DFT results

The (100) surface of β-Ga2O3 (C2/m) (6.1 Å film) was studied in PBE+D4 (remark: doubtful: it includes the strain energy of another functional's geometry), where its surface energy equals 0.8 J/m2.
The (100) facet of D023 zirconium trialuminide (d_slab = 6.0 Å) was studied in EAM (force field), where its surface energy equals 1.0 J/m2.
Within DFT-LDA, the (0001) facet of rhombohedral indium oxide (d_slab = 7.3 Å) is found to have a surface energy of 1.4 J/m2.
Within PET-OMAD-S (machine-learned potential), the (001) facet of Nb1 Si6 Ta2 (#21) (d_slab = 6.6 Å) is found to have a surface energy of 2.3 J/m2.
Within r2SCAN+SOC, the (010) facet of Ga2 Ge2 Sc1 Zr1 (#38) (d_slab = 3.9 Å) (remark: doubtful: it includes the strain energy of another functional's geometry) is found to have a surface energy of 1.2 J/m2.
The (001) surface of SnC (Fm-3m) (4.7 Å film) was studied in DFT (PBE) (remark: doubtful: it includes the strain energy of another functional's geometry), where its surface energy equals 0.6 J/m2.
Within MACE-MPA-0 (machine-learned potential), the (101̄0) facet of nickeline (nickel arsenide) (#194) (d_slab = 12.5 Å) is found to have a surface energy of 0.8 J/m2.
The (101̄0) facet of Mo1 N2 Ta1 (#164) (d_slab = 9.9 Å) was studied in DFT (PBEsol) (remark: doubtful: it includes the strain energy of another functional's geometry), where its surface energy equals 2.3 J/m2.
The (111) facet of L12 Ag₃In (d_slab = 9.6 Å) was studied in PBEsol+SOC (remark: doubtful: it includes the strain energy of another functional's geometry), where its surface energy equals 0.8 J/m2.
The (100) facet of Ag2 Si2 Sr1 (#139) (d_slab = 6.6 Å) was studied in r2SCAN+D3(BJ) (remark: doubtful: it includes the strain energy of another functional's geometry), where its surface energy equals 1.3 J/m2.
Within rev-vdW-DF2, the (111) facet of bcc niobium (d_slab = 4.7 Å) (remark: doubtful: it includes the strain energy of another functional's geometry) is found to have a surface energy of 2.6 J/m2. In experiments on Nb (Im-3m), the mean surface energy is 2.1 J/m² (high temperature, printed temperature unit doubtful).
The (112̄0) facet of B1 In1 P2 (#160) (d_slab = 7.4 Å) was studied in PET-OMat-S (machine-learned potential), where its surface energy equals 0.1 J/m2.
Within MACE-MPA-0+D3(BJ) (machine-learned potential), the (11-20) surface of In5P2AsSb2 (R3m) (8.7 Å film) is found to have a surface energy of 0.6 J/m2.
The (110) facet of B1 C1 V2 (#123) (d_slab = 4.2 Å) was studied in CHGNet 0.3.0 (machine-learned potential), where its surface energy equals 1.6 J/m2.
Within PET-MAD-S 1.6 (machine-learned potential), the (112̄0) facet of As2 Au1 Ba2 Pt1 (#187) (d_slab = 8.8 Å) is found to have a surface energy of 0.7 J/m2.
The (112̄0) facet of Pb4 S3 Se1 (#166) (d_slab = 4.3 Å) was studied in DFT (PBE), where its surface energy equals 0.2 J/m2.